DFT results

Crystal & Space group & Theory & Result & experimental value \\
\hline
AlAu$_{2}$ & Pnma & r²SCAN & ΔE$_{f}$ -0.32 eV atom⁻¹ & AlAu2 (phase not stated): formation enthalpy = -25 kcal/mol (298 K) \\
cristobalite-like GeSe$_{2}$ & I$\bar{4}$2d & r2SCAN+rVV10 & crystallographic density D$_{x}$ 4.73 g/cm^3; ΔE vs. competing phases -34 meV/atom; cohesive energy (E$_{coh}$) 3.46 eV atom⁻¹ & GeSe2 (orthorhombic): density = 4.345 g/cm³; GeSe2 (phase not stated): cohesive energy = 3.14 eV per atom (heats of formation) \\
BiCaO$_{3}$ & P2$_{1}$/c & r²SCAN & magnetic moment 0.00 μB/atom & - \\
β-Sr2SiO4 & P21/c & HSE & volume per atom 14.1 Å3/atom & - \\